Calculated properties

Compound & Space group & Theory & Remark & Energy relative to the Cm order with 71% unlike pairs [meV/atom] \\
\hline
AlGaInN$_3$ & Cc & DFT-PBE & doubtful: it includes the strain energy of another functional's geometry & -1.050 \\